First-principles data

[r²SCAN] MnPd5S (space group P4/mmm): formation enthalpy = -0.36 eV per atom
[the Bethe-Salpeter equation (on r2SCAN's bands)] SnNbO4 (space group Cm, no. 8), gap: HSE06: Bethe-Salpeter binding energy Eb of the first singlet exciton = 0.394 eV, energy difference ΔE between the first non-dark singlet state and the lowest singlet state = 0.000 meV, exciton singlet–triplet splitting = 9.3 meV
[r²SCAN] Mg6Ag3Cd (space group P21/m, no. 11): density ρ = 5.02 g/cc, E_hull (compound itself excluded from the hull) = 11 meV atom⁻¹, cohesion energy = 2.15 eV per atom, density of states at the Fermi energy = 0.27 per eV per atom
[r²SCAN] Ca3Pd2Zn3 (space group Cmcm, no. 63): density ρ = 5.08 g/cc, E_hull (compound itself excluded from the hull) = 21 meV atom⁻¹, cohesion energy = 2.89 eV per atom, density of states at the Fermi energy = 0.47 per eV per atom